crystal, system, theory, remark, result
α-cristobalite SiO2(101) surface with 4.9 single silanol groups per nm², "band of the Hf-Cl stretch of Cl bonded to Hf (one mode per cell) at the reacting site after the step O-HfCl3* + NH3 → O-HfCl2(NH2)* + HCl (earlier: HfCl4 binds at O-H and loses Cl as HCl), 1.6 nm² surface cell", rev-vdW-DF2, "not checked against measurements; the product may have lower forms; less sure, as it couples to atoms that were held", IR intensity per cell with the field normal to the surface 32 km/mol
otherwise H-passivated (110) surface of Si, "band of the antisymmetric Si-H stretch of SiH2 bonded to C and Si (one mode per cell) at the reacting site before the step SiH2CH3* → SiH* + CH4(g) (at two bonded surface atoms (Si-SiH2CH3 and Si-H)), 1.3 nm² surface cell", PBEsol, not checked against measurements, IR intensity per cell with the field normal to the surface 0.0 km/mol
"hydroxylated monoclinic ZrO2(-111), with 2.3 terminal OH, 2.3 bridging OH and 2.3 H2O per nm²", "band of the O-H stretch of hydrogen-bonded OH bonded to two Zr (3 modes per cell), 1.3 nm² cell", PBEsol, "not checked against measurements; rough, from few k-points", sum of the two in-plane components of the infrared intensity per cell 2500 km/mol
"hydroxylated α-Al2O3(0001), with 15.3 bridging OH per nm²", "band of the bend of OH bonded to two Al (mixed with the bend of OH bonded to two Al and Mo; the 2nd highest in wavenumber of 4 such; 5 modes per cell) at the reacting site after the step O-H* + O-MoF5* → (O)2MoF4* + HF (earlier: MoF6 binds at O-H and loses F as HF), 1.4 nm² cell", r²SCAN+rVV10, not checked against measurements; the product may have lower forms, IR intensity per cell with the field normal to the surface 31 km/mol
saturated AlN(10-10) with one Al–NH2 bond per topmost Al and one N–H bond per topmost N, "band of the bend of NH bonded to three Al (the higher in wavenumber of 2 such; one mode per cell) at the reacting site after the step N-H* + MoO2Cl2 → N-MoO2Cl* + HCl, 0.9 nm² surface cell", PBEsol, not checked against measurements; the product may have lower forms, IR intensity per cell with the field normal to the surface 0.2 km/mol
otherwise H-covered 3C-SiC(001)-2×1, "band of the C-H stretch of CH bonded to C and Si (2 modes per cell) at the reacting site after the step C2H2(g) → C2H2* (at the two atoms of one dimer (bare Si and bare Si)), 1.5 nm² cell", PBEsol, "not checked against measurements; the product may have lower forms; rough, from few k-points", sum of the two in-plane components of the infrared intensity per cell 5.6 km/mol
bare β-Si3N4(0001), "band of the symmetric C-H stretch of CH3 bonded to C (3 modes per cell) at the reacting site after the step Hf(NEtMe)4 → Hf(NEtMe)3* + NEtMe*, 1.5 nm² cell", r²SCAN+rVV10, not checked against measurements; the product may have lower forms, IR intensity per cell with the field normal to the surface 39 km/mol
"hydroxylated (10-10) surface of wurtzite ZnO (3.0 terminal OH/nm², 3.0 bridging OH/nm², 3.0 H2O/nm²)", "band of the torsion of OH bonded to Zn (4 modes per cell), 1.3 nm² surface cell", r²SCAN+rVV10, not checked against measurements, IR intensity per cell with the field normal to the surface 12 km/mol
Ge(100)-(2×1):H with one H bonded to each Ge of every dimer, "band of the Ge-H stretch of GeH bonded to three Ge (5 modes per cell) at the reacting site before the step Ge-H* + Hf(NEtMe)4 → Ge-Hf(NEtMe)3* + HNEtMe, 1.3 nm² surface cell", r²SCAN+rVV10, "not checked against measurements; this method's intensities are noisy on Si and Ge, and weak ones by twofold or more", IR intensity per cell with the field normal to the surface 140 km/mol
hydroxylated β-Ga2O3(010) surface with 5.8 terminal and 5.8 bridging OH groups per nm², "band of the Ga-O stretch of OH bonded to Ga (the highest in wavenumber of 3 such; 4 modes per cell), 1.4 nm² surface cell", rev-vdW-DF2, not checked against measurements, IR intensity per cell with the field normal to the surface 67 km/mol
hydroxylated monoclinic HfO2(-111) slab carrying 2.3 bridging and 2.3 terminal OH groups per square nanometer, "band of the O-H stretch of OH bonded to Hf (one mode per cell) at the reacting site before the step O-H* + SiMe3(NMe2) → O-SiMe3* + HNMe2, 1.3 nm² surface cell", PBEsol, not checked against measurements, IR intensity per cell with the field normal to the surface 11 km/mol
clean Si0.75Ge0.25(001)-2×1, "band of the symmetric Si-Cl stretch of Cl bonded to Si (mixed with the Si-Si stretch of SiH bonded to two Cl and Si; one mode per cell) at the reacting site after the step SiH2Cl2(g) → SiHCl2* + H* (at the two atoms of one dimer (bare Si and bare Si)), 2.4 nm² cell", PBEsol, not checked against measurements; the product may have lower forms, IR intensity per cell with the field normal to the surface 24 km/mol